Simulation summary

Within HSE06, a (110)-oriented MoW4Ta3 surface (#123) (9.0 Å film) is found to have a theoretical band gap of 0.00 eV. Sc substituting for Hf (6-fold site) in Hf3Co4Ge2Si2 (C2/m) (1 in 9) was studied in HSE06, where its substitution energy equals -0.13 eV. Within PBEsol, CoCuS2 (#11) is found to have a shear modulus (Hill average) of 33.75 GPa, a Young's modulus (Hill average) of 92.41 GPa, a highest zone-centre vibration of the computed cell of 432.4 cm⁻¹, a Poisson's ratio (Hill average) of 0.369, a longitudinal speed of sound in a polycrystal of 5.703 km/s and a transverse speed of sound in a polycrystal of 2.599 km/s. ordered Ta1.5Nb0.5Ga (#38) was studied in r2SCAN, where its mean distance from Ta to its 10 nearest neighbours equals 2.843 Å.